Calculated properties

r²SCAN predicts that the (001) surface of SrCu2(BO3)2 (space group I-42m) (ending in half a plane of Sr over CuO, from the bulk band edges) has an electron affinity χ of 1.7 eV. HSE06 gives the (001) surface of RbLaF4 (space group Pnma) (ending in Rb over F, from the bulk band edges) an electron affinity χ of -1.2 eV. r2SCAN+rVV10 predicts that alpha-caesium chloride(211) surface (space group Pm-3m) (terminated by a half-occupied layer of CsCl over CsCl, from the bulk band edges) has an electron affinity χ of 0.2 eV. r²SCAN predicts that the (100) surface of Sr6SnO8 (space group Fm-3m) (ending in O over Sr4O2, from the bulk band edges) has an electron affinity χ of 1.2 eV.